Formula & Space group & Case & Theory & Third-order anharmonic force in classically sampled thermal configurations as a percent of the harmonic force & Four-phonon share of heat-carrying phonon scattering in per cent & off-diagonal contribution to lattice thermal conductivity in percent \\
\hline
Sr3Cu2Zn2As4 & P-3m1 & at 300 K & r2SCAN & 22 & 6 & 3 \\
tetragonal K4ZrTe4 & P42/nmc & 300 K & r2SCAN+rVV10 & 23 & 21 & 17 \\
tetragonal Zn2AuGaTe4 & I-42m & 300 K & r2SCAN+rVV10 & 22 & 28 & 6 \\
monoclinic BaIn2O4 & P21/m & 300 K & r2SCAN & 16 & 5 & 5 \\
monoclinic BaSr2Mn2Si4O14 & C2 & 600 K & r2SCAN+U & 20 & 12 & 33 \\
monoclinic CuMg(SeO4)2 & P21/c & 600 K & r2SCAN & 22 & 20 & 26 \\
rhombohedral ZnNiFe4O8 & R3m & 300 K & r2SCAN+U & 18 & 6 & 9 \\
triclinic AsTe & P-1 & 300 K & r2SCAN+rVV10 & 20 & 19 & 6 \\
orthorhombic BaSrMgTe3 & Pnma & 600 K & r2SCAN+rVV10 & 30 & 19 & 33 \\
trigonal ZnNiMnF6 & P-31c & 300 K & r2SCAN+U & 22 & 7 & 10 \\
cubic IrPS & P213 & 300 K & r2SCAN & 9 & 2 & 0.00 \\
cubic HfOS & P213 & 600 K & r2SCAN & 19 & 5 & 5 \\